DFT results

* In2Ga3AlP6 (P-4m2): HSE06 electron effective mass 0.37 mₑ
* ZnCd₂CaSe₄ (R3m, No. 160): LDA electron effective mass 0.09 mₑ
* MgCaRb₂Sb₂ (P4̄m2, No. 115): PBEsol electron effective mass 0.16 mₑ
* PtSrAs₂O₈ (C2/m, No. 12): LDA (remark: doubtful) electron effective mass 1.53 mₑ
* HgZn2S3 (P63mc): GLLB-SC electron effective mass 0.15 mₑ
* TaSr₂RbO₅ (Immm, No. 71): r²SCAN (remark: doubtful: two programs disagree under PBEsol) electron effective mass 1.47 mₑ
* Rb2BaThSe4 (P2/m): TASK electron effective mass 1.36 mₑ
* GaAl₃S₄Te₂ (Cm, No. 8): HSE06 electron effective mass 0.39 mₑ